{"compound": "HfSiO₄/Si(001) interface with P substituting the Si of a dangling bond backed by two Si and one O", "system": "at a depth of 0.7 Å in Si, measured from interface 1 between its upper (001) face and HfSiO₄", "method": "TASK", "remark": "one site in one model; one charge is only metastable; the same calculation in HSE06 missed its lab check", "E(0/-1) − E_V, with E_V of Si [eV]": 1.23, "E(0/-2) − E_V, with E_V of Si [eV]": 1.05}
{"compound": "Si dangling bond (backed by two O and one Si) with added O near the interface of SiO2 on Si(001) (model 2)", "system": "0.9 Å into the a-SiO₂ from interface 1", "method": "HISS", "remark": "one site in one model; a lower structure may be missing; the passivant also bonds to other atoms; the same calculation in HSE06 missed its lab check", "E(+1/0) − E_V, with E_V of Si [eV]": 0.79, "E(0/-1) − E_V, with E_V of Si [eV]": 1.31}
{"compound": "interstitial H near the Si₃N₄/Si(111) interface", "system": "4.1 Å on the Si side of interface 2, coordinated by 2 Si at charge +1 and by 1 Si at charge -1", "method": "HSE06", "remark": "one site in one model; its depth differs with its charge; this method missed its lab check", "E(0/-1) − E_V, with E_V of Si [eV]": 0.96, "(0/-1) charge transition level below the CBM of Si [eV]": 0.17, "E(0/-1) − E_V, with E_V of amorphous Si₃N₄ [eV]": 2.30, "energy from the 0/-1 transition level up to the amorphous Si₃N₄ CBM [eV]": 2.14}
{"compound": "interstitial O near the Si₂N₂O/Si(001) interface", "system": "on the a-Si₂N₂O side, 2.6 Å from interface 2, bonds to Si: 3 at charge 0, 3 at charge -2", "method": "HSE06", "remark": "one site in one model; one charge is only metastable; this method missed its lab check", "E(0/-2) − E_V, with E_V of Si [eV]": 1.81, "(0/-2) charge transition level below the CBM of Si [eV]": -0.68, "E(0/-2) − E_V, with E_V of amorphous Si₂N₂O [eV]": 3.50, "energy from the 0/-2 transition level up to the amorphous Si₂N₂O CBM [eV]": 1.51}